First-principles data

We ran DFT-PBE on F3N3Ni2Ti2 (R3, no. 146) and found that its formation energy from the elements is -1.36 eV atom⁻¹.
We ran DFT-r2SCAN on BaCaO6Ti2 (P4/mmm, no. 123) (remark: doubtful: it includes the strain energy of another functional's geometry) and found that its formation energy from the elements is -3.40 eV atom⁻¹.
We ran DFT-PBEsol on Cu2O6SnW (R-3, no. 148) and found that its formation energy from the elements is -1.39 eV atom⁻¹.
When a 2D sheet of Se3SiZn is calculated with DFT-r2SCAN, the formation energy from the elements is -0.33 eV atom⁻¹.